Simulation summary

Within HSE06 on r2SCAN geometries, a Ga atom (bonded to 5 O; to 4 O without the defect; 2.93 Å from the defect) at interstitial H (charge -1; as a hydroxyl; nearest metals Ga at 2.3 Å, Ga at 2.5 Å, Ga at 2.6 Å, Ga at 2.9 Å and Ga at 3.2 Å) in amorphous Ga2O3 (remark: such values missed their lab check; a learned potential made the glass; metals trap two of the electrons, and in HSE06 such forms are almost never as stable as charge +1; includes a lasting rearrangement of the glass) is found to have a gallium-71 quadrupolar coupling C_Q of 12.1 MHz.
A Ga atom (bonded to 5 O; 4.00 Å from the defect) at interstitial H (charge +1; as a hydroxyl; nearest metals Ga at 2.3 Å, Zn at 2.4 Å, Ga at 2.5 Å, Zn at 2.7 Å and Ga at 2.9 Å) in amorphous phase of In-Ga-Zn-O with 1:2:1 cation stoichiometry was studied in DFT (r2SCAN) (remark: such values missed their lab check; a learned potential made the glass), where its gallium-71 quadrupolar coupling C_Q equals 12.8 MHz and its EFG asymmetry parameter η equals 0.76.
A Ga atom (bonded to 4 O at 1.82 to 1.88 Å) (the lower in coupling of 2 such) in low-density non-crystalline InGaZnO<sub>4</sub> (mass density 5.24 g/cm³) (melt-quench model no. 7, without defects) was studied in HSE06 on r2SCAN geometries (remark: such values missed their lab check; a learned potential made the glass), where its gallium-71 quadrupolar coupling C_Q equals -13.0 MHz.
Within LAK on r2SCAN geometries, a Ga atom (bonded to 4 O; 3.70 Å from the defect) at an O vacancy (charge +2; the missing O was bonded to 1 Ga and 2 Zn; nearest metals Ga at 1.9 Å, Zn at 2.9 Å, Ga at 2.9 Å, Zn at 3.0 Å and Zn at 3.1 Å) in amorphous Ga-Zn oxide (Ga:Zn = 2:1) (remark: such values missed their lab check; a learned potential made the glass) is found to have a gallium-71 quadrupolar coupling C_Q of 19.7 MHz.
Within r2SCAN with semicore states, a Ga atom (bonded to 4 O at 1.81 to 1.92 Å) (the higher in coupling of 2 such) in amorphous phase of In-Ga-Zn-O with 1:3:6 cation stoichiometry (melt-quench model no. 4, without defects) (remark: such values missed their lab check; a learned potential made the glass; the sign means little, as η is near 1) is found to have a gallium-71 quadrupolar coupling C_Q of 20.8 MHz.
Within DFT (r2SCAN), a Ga atom (bonded to 4 O; 3.99 Å from the defect) at interstitial H (charge -1; as a hydroxyl; nearest metals Ga at 2.6 Å, Ga at 2.6 Å, In at 2.8 Å, Ga at 3.1 Å and Ga at 3.1 Å) in amorphous In-Ga oxide (In:Ga = 1:5) (remark: such values missed their lab check; a learned potential made the glass; metals trap two of the electrons, and in HSE06 such forms are almost never as stable as charge +1) is found to have a gallium-71 quadrupolar coupling C_Q of 16.3 MHz and an EFG asymmetry parameter η of 0.66.
Within HSE06 on r2SCAN geometries, a Ga atom (bonded to 5 O; to 4 O without the defect; 2.58 Å from the defect) at interstitial H (charge -1; as H on metal; nearest metals In at 1.9 Å, In at 2.0 Å, Ga at 2.6 Å, In at 2.9 Å and Ga at 3.4 Å) in amorphous In-Ga oxide (In:Ga = 1:1) (remark: such values missed their lab check; a learned potential made the glass; usually not the lowest form at this charge; includes a lasting rearrangement of the glass) is found to have a gallium-71 quadrupolar coupling C_Q of -10.3 MHz.
A Ga atom (bonded to 5 O; 3.26 Å from the defect) at interstitial H (charge -1; as a hydroxyl; nearest metals In at 2.5 Å, In at 2.7 Å, Zn at 2.8 Å, Zn at 2.8 Å and In at 2.9 Å) in amorphous phase of In-Ga-Zn-O with 2:1:1 cation stoichiometry was studied in HSE06 on r2SCAN geometries (remark: such values missed their lab check; a learned potential made the glass; the structure isn't a minimum in HSE06; metals trap two of the electrons, and in HSE06 such forms are almost never as stable as charge +1; includes a lasting rearrangement of the glass), where its gallium-71 quadrupolar coupling C_Q equals 15.2 MHz.
A Ga atom (bonded to 4 O; 3.20 Å from the defect) at interstitial H (charge -1; as H on metal; nearest metals Ga at 1.5 Å, In at 3.0 Å, In at 3.0 Å, Ga at 3.1 Å and Ga at 3.2 Å) in non-crystalline In-Ga oxide of metal composition In:Ga = 1:2 was studied in HSE06 on r2SCAN geometries (remark: such values missed their lab check; a learned potential made the glass; usually not the lowest form at this charge), where its gallium-71 quadrupolar coupling C_Q equals 15.5 MHz.
A Ga atom (bonded to 4 O; 3.75 Å from the defect) at interstitial H (charge -1; as a hydroxyl; nearest metals Zn at 2.4 Å, In at 2.7 Å, In at 2.8 Å, Ga at 2.8 Å and Ga at 3.0 Å) in amorphous In-Ga-Zn oxide (In:Ga:Zn = 1:3:2) was studied in DFT (r2SCAN) (remark: such values missed their lab check; a learned potential made the glass; it may ionize in a larger cell; metals trap two of the electrons, and in HSE06 such forms are almost never as stable as charge +1), where its gallium-71 quadrupolar coupling C_Q equals 20.1 MHz and its EFG asymmetry parameter η equals 0.89.
A Ga atom (neighbours O at 1.87, 1.89, 1.92, 2.05 and 2.18 Å; nearest metal Zn at 3.08 Å; 2.62 Å from the defect) at interstitial H (charge +1; as a hydroxyl; nearest metals Ga at 2.4 Å, Zn at 2.4 Å, Ga at 2.6 Å, Ga at 3.1 Å and Ga at 3.2 Å) in non-crystalline Ga-Zn oxide of metal composition Ga:Zn = 5:1 was studied in LAK on r2SCAN geometries (remark: such values missed their lab check; a learned potential made the glass), where its gallium-71 quadrupolar coupling C_Q equals 16.3 MHz and its EFG asymmetry parameter η equals 0.01.
A Ga atom (bonded to 4 O at 1.82 to 1.89 Å) (the lower in coupling of 2 such) in amorphous phase of In-Ga-Zn-O with 2:2:1 cation stoichiometry (melt-quench model no. 4, without defects) was studied in r2SCAN with semicore states (remark: such values missed their lab check; a learned potential made the glass), where its gallium-71 quadrupolar coupling C_Q equals 10.8 MHz.
A Ga atom (bonded to 6 O; 3.73 Å from the defect) at an O vacancy holding one H (charge +1; as H on metal; the missing O was bonded to 1 In, 1 Ga and 2 Zn; nearest metals Zn at 1.9 Å, Zn at 1.9 Å, In at 2.3 Å, Ga at 2.9 Å and Ga at 3.6 Å) in amorphous phase of In-Ga-Zn-O with 1:1:2 cation stoichiometry was studied in DFT (r2SCAN) (remark: such values missed their lab check; a learned potential made the glass), where its gallium-71 quadrupolar coupling C_Q equals 14.0 MHz and its EFG asymmetry parameter η equals 0.35.
A Ga atom (bonded to 5 O; 3.07 Å from the defect) at interstitial H (charge -1; as H on metal; nearest metals Ga at 1.5 Å, Ga at 1.9 Å, Ga at 3.1 Å, Ga at 3.6 Å and In at 3.8 Å) in amorphous phase of In-Ga-Zn-O with 2:3:1 cation stoichiometry was studied in LAK on r2SCAN geometries (remark: such values missed their lab check; a learned potential made the glass; usually not the lowest form at this charge; includes a lasting rearrangement of the glass), where its gallium-71 quadrupolar coupling C_Q equals 19.9 MHz.
A Ga atom (bonded to 4 O; 3.25 Å from the defect) at interstitial H (charge -1; as H on metal; nearest metals In at 1.7 Å, Zn at 2.8 Å, In at 3.1 Å, Ga at 3.2 Å and Ga at 3.2 Å) in amorphous phase of In-Ga-Zn-O with 3:2:1 cation stoichiometry was studied in HSE06 on r2SCAN geometries (remark: such values missed their lab check; a learned potential made the glass; usually not the lowest form at this charge), where its gallium-71 quadrupolar coupling C_Q equals -10.4 MHz.
Within HSE06 on r2SCAN geometries, a Ga atom (bonded to 4 O; 3.95 Å from the defect) at an O vacancy holding one H (charge +1; as H on metal; the missing O was bonded to 2 Ga and 2 Zn; nearest metals Ga at 1.8 Å, Zn at 2.0 Å, Ga at 2.5 Å, Zn at 2.7 Å and Zn at 2.9 Å) in amorphous Ga-Zn oxide (Ga:Zn = 1:1) (remark: such values missed their lab check; a learned potential made the glass) is found to have a gallium-71 quadrupolar coupling C_Q of 20.1 MHz.
Within LAK on r2SCAN geometries, a Ga atom (bonded to 4 O at 1.81 to 1.91 Å) in amorphous phase of In-Ga-Zn-O with 3:1:1 cation stoichiometry (melt-quench model no. 2, without defects) (remark: such values missed their lab check; a learned potential made the glass) is found to have a gallium-71 quadrupolar coupling C_Q of -14.6 MHz.
Within r2SCAN with semicore states, a Ga atom (bonded to 4 O at 1.81 to 1.91 Å) in non-crystalline Ga-Zn oxide of metal composition Ga:Zn = 1:5 (melt-quench model no. 1, without defects) (remark: such values missed their lab check; a learned potential made the glass) is found to have a gallium-71 quadrupolar coupling C_Q of 15.8 MHz.
Within DFT (r2SCAN), a Ga atom (bonded to 4 O at 1.82 to 1.89 Å) in amorphous phase of In-Ga-Zn-O with 1:1:4 cation stoichiometry (melt-quench model no. 2, without defects) (remark: such values missed their lab check; a learned potential made the glass) is found to have a gallium-71 quadrupolar coupling C_Q of 11.7 MHz and an EFG asymmetry parameter η of 0.39.